DFT results

When substitutional silver on the magnesium site in periclase (MgO) (charge -1) is calculated with HSE06, the separation between the silver atom and each of its 6 nearest oxygen atoms is 2.28 Å and the radial force constant kr between Ag and each of its 6 nearest O neighbours is 4.8 eV/Å².
We ran HSE06 on r2SCAN+rVV10 geometries on an NbOI2-type monolayer of NbOCl2 (at +2% biaxial strain, relaxed from a polar start) (remark: not checked against measurements) and found that its in-plane 2D polarization is 191 pC/m and its effective charge per metal atom averaged over the polar displacement is 8.9 e.
When Se-substitutional Te in freestanding ML InSe is calculated with r2SCAN+rVV10, the lowest-energy charge state for a mid-gap Fermi level is 0.00 e.
When the reaction CH3N* → CH2N* + H* on Al-terminated Al3Ta(110) is calculated with harmonic transition-state theory on rev-vdW-DF2 (remark: this method missed its lab check on barriers), the log10 of the forward rate constant in s⁻¹ at 200 °C is 1.5, the log10 of the forward rate constant in s⁻¹ at 300 °C is 3.5, the log10 of the forward rate constant in s⁻¹ at 400 °C is 5.0 and the common logarithm of the rate constant of the back reaction in s⁻¹ per site, at 300 °C and unit coverages is 11.5.
When anatase TiO2 with 1 Pb for Ti and 1 O vacancy in 16 formula units (lowest arrangement found, stress-free, space group Pm) is calculated with r2SCAN+rVV10 (remark: not checked against measurements), the smallest lattice constant is 3.774 Å, the second-longest unit-cell edge is 3.786 Å, the longest unit-cell edge is 9.640 Å, the volume per f.u. is 34.43 Å³ and the Δr_max from ideal atomic positions is 0.98 Å.
We ran r2SCAN + Landauer transport on fcc Cu Σ5 (210)[001] symmetric tilt grain boundary with Co segregant (substituting for Cu, 7.0 solute atoms per nm²) (remark: this method missed its lab check on pure metals' clean boundaries; the solute hardly binds there; the solute's site lies off the boundary plane; the functionals differ widely on the added resistance; what a magnetic solute adds depends strongly on the functional) and found that its segregation-induced change in GB specific resistance is 0.13 fΩ m², its area-normalized resistance is 0.272 fΩ m², its average electron reflection coefficient is 23.9 % and its Landauer–Büttiker conductance per unit area is 0.8802 ×10¹⁵ S/m².
When an O atom (of a hydroxyl; neighbours Ga at 1.92 Å (which has 4 O), In at 2.15 Å (5 O); H at 0.973 Å; 0.97 Å from the defect) at interstitial H (charge +1; as a hydroxyl; nearest metals Ga at 2.6 Å, In at 2.8 Å, Ga at 2.9 Å, Zn at 3.0 Å and Zn at 3.4 Å) in amorphous InGaZnO4 of low density (4.75 g/cm³) is calculated with r2SCAN (remark: not checked against measurements; a learned potential made the glass; without the cell's charged background, about 0.2 eV higher per unit of positive charge; with the core hole its sign may differ), the O 1s BE shift (initial state only) vs. mean O BE of the defect-free film is 1.26 eV and the initial-state O 1s core-level binding energy shift relative to the same atom in the defect-free structure is 1.73 eV.
We ran r2SCAN on the fcc Rh(111) / δ-Ni2Si(010) junction (listed from the bottom up, matched at 11:2 surface cells, strained by up to 1.7%, each crystal's close-packed rows turned from the last one's by 1°) (remark: this method missed its lab check; an idealized interface; it has moments that may be an artifact) and found that its interfacial work of adhesion, Ni2Si overlayer on Rh is 4.16 J/m².